compound; space group; theory; result
SrFe2Se4O12; P2/m; r2SCAN+U; "effective hole mass along a direction 11° from the a axis 5.4 m_e; hole effective mass along b 10 m_e; hole effective mass at 11° from the normal to the ab plane 14 m_e"
VSrKO4; P2_12_12_1; r2SCAN meta-GGA; "shear modulus G 35.1 GPa; E-modulus 89.0 GPa; Poisson's ratio 0.27; D_calc 3.72 g/cc; bulk modulus 63.4 GPa; universal anisotropy index A^U 0.06"
Y3Pd20Ge6; Fm-3m; r2SCAN meta-GGA; "orbital-resolved DOS at EF for Y 4d (eV⁻¹ per Y atom) 0.41; orbital-resolved DOS at EF for Pd 4d (eV⁻¹ per Pd atom) 0.22; orbital-resolved DOS at EF for Ge 4s (eV⁻¹ per Ge atom) 0.030; orbital-resolved DOS at EF for Ge 4p (eV⁻¹ per Ge atom) 0.48"
MnNbAs2; Pnma; r2SCAN meta-GGA; E_form -0.56 eV/atom